Computed values

| Formula | Space group | Functional | Result | lab value |
|---|---|---|---|---|
| RhInBi | Fmmm, orthorhombic | r2SCAN | ρ 11.03 g/cm³; cohesive energy Ec 3.57 eV per atom; electronic density of states at the Fermi level N(EF) 0.566 per eV per atom | - |
| Ta5B2C4 | P6_3/mmc, hexagonal | r2SCAN | ρ 13.93 g/cm³; energy above the lowest-energy combination of other phases 23 meV/atom; cohesive energy Ec 8.20 eV per atom; electronic density of states at the Fermi level N(EF) 0.32 per eV per atom | - |
| Mg2TiO4 (magnesium orthotitanate) | Pnma, orthorhombic | r2SCAN | ρ 3.41 g/cm³; energy above the lowest-energy combination of other phases 68 meV/atom; cohesive energy Ec 5.88 eV per atom | Mg2TiO4 (inverse spinel, Fd-3m): density = 3.55 g/cm³ |
| Ti2Fe2CoAl | P3m1, trigonal | r2SCAN | ρ 6.65 g/cm³; energy above the lowest-energy combination of other phases 16 meV/atom; cohesive energy Ec 4.88 eV per atom | - |
| β-germanium diselenide | P2_1/c, monoclinic | r2SCAN+D4 | ρ 4.27 g/cm³; energy above the lowest-energy combination of other phases 6 meV/atom | density = 4.39 g/cm³ (layered, α-GeS2 type) |
| V2SiO4 | Imma, orthorhombic | r2SCAN | ρ 4.56 g/cm³; energy above the lowest-energy combination of other phases 25 meV/atom; cohesive energy Ec 6.20 eV per atom | - |
| Sr2TiVO6 | I4/mmm, tetragonal | r2SCAN+U | ρ 5.24 g/cm³; energy above the lowest-energy combination of other phases 7 meV/atom | - |
| Li10Ca4CdSi5S20 | I222, orthorhombic | r2SCAN+rVV10 | ρ 2.46 g/cm³; cohesive energy Ec 4.23 eV per atom | - |
| SrPtO3 | Pnma, orthorhombic | r2SCAN | ρ 8.77 g/cm³; energy above the lowest-energy combination of other phases 59 meV/atom; cohesive energy Ec 4.84 eV per atom | - |
| YPd2In | I4/mmm, tetragonal | r2SCAN | ρ 8.98 g/cm³; energy above the lowest-energy combination of other phases 44 meV/atom; cohesive energy Ec 4.51 eV per atom; electronic density of states at the Fermi level N(EF) 0.34 per eV per atom | - |
| In7As5Te3 | R3m | r2SCAN+rVV10 | ρ 5.68 g/cm³; energy above the lowest-energy combination of other phases 9 meV/atom; cohesive energy Ec 3.13 eV per atom | - |
| K2HgSiTe4 | I-42m, tetragonal | r2SCAN+rVV10 | ρ 5.22 g/cm³; energy above the lowest-energy combination of other phases -21 meV/atom; cohesive energy Ec 2.83 eV per atom | - |